When Na2Al2TeS3 [C2] is calculated with r2SCAN+rVV10, the mean electron effective mass is 0.34 m_e.

We ran r2SCAN on Na2Fe2OSe2 [I4/mmm] and found that its mean electron effective mass is 4.60 m_e.

We ran r2SCAN+rVV10 on C17H12O3S [P2_1] and found that its formation energy is -0.14 eV/atom.

We ran r2SCAN+rVV10 on Sn5(BF4)F9 [P21/c] and found that its hole density of states mass is 13 m_e, its effective density of valence states at 300 K is 1.2e+21 per cm³ and its distance to the next valence band is 0.00 eV.

We ran HSE06 on Na5InO4 [Pmmn] and found that its calculated band gap is 3.31 eV.

We ran r2SCAN+rVV10 shifted to the HSE06 gap on Cs2AgPmI6 [P-3m1] (remark: 4f levels left out) and found that its onset of direct absorption at 1 per μm is 3.35 eV, its calculated onset above band gap is 0.06 eV, its onset of direct absorption at 10 per μm is 3.60 eV, its direct absorption at 589 nm is 0.00 per μm and its efficiency of an ideal solar cell 0.5 μm thick by direct absorption is 1.9 %.

We ran r2SCAN on Zr2Ga [I4/mcm] and found that its quadrupole coupling size (Ga) is 30.9 MHz and its highest NQR line (Ga) is 15.5 MHz.

When Y3Ni2Rh7 [R-3m] is calculated with r2SCAN, the shear modulus is 64.1 GPa, the Young's modulus is 171 GPa, the Poisson ratio is 0.34, the density is 9.28 g/cm³, the hydrostatic bulk modulus is 176 GPa and the universal anisotropy index is 0.55.

We ran r2SCAN on LaIr2P2 [P4/nmm] and found that its plasma frequency is 3.38 eV, its rms Fermi velocity is 4.60 ×10⁵ m/s, its resistivity times mean free path is 21.0 ×10⁻¹⁶ Ω m², its lowest plasma frequency is 2.25 eV, its highest plasma frequency is 3.82 eV and its resistivity times mean free path along best axis is 16.3 ×10⁻¹⁶ Ω m².

We ran r2SCAN+rVV10 on C10H8N2O2S2Sn [P-1] and found that its volume is 11.9 Å³/atom.

We ran r2SCAN on kasolite (PbUSiO6·H2O) and found that its electrons per atom (filled shells, O 2p) is 4.8 and its band centre from the valence band top (filled shells, O 2p) is -2.71 eV.

When Sn2TaNbS4 [P-6m2] is calculated with HSE06, the calculated band gap is 0.00 eV.